Simulation summary

Task: estimate the HSE06 result for the (010) surface of Sn3Si6C [Imm2] (5.9 Å film).
Answer: calculated band gap 0.0 eV

Task: estimate the AM05 result for the (110) surface plane of Zr2InAl [Pmmm] (slab thickness = 7.5 Å).
Answer: surface energy 1.6 J/m²

Q: What does PBEsol give for Sc2Ag2Ti2Se7S [Cm]?
A: The energy of formation is -1.1 eV per atom.

Q: What does HSE06 give for the (110) surface of SrTl [Pm-3m] (11.4 Å film)?
A: The calculated band gap is 0.0 eV.